SCAN gives cubic LaTiO3 (remark: doubtful: it includes the strain energy of another functional's geometry) a formation energy from the elements of -3.6 eV per atom.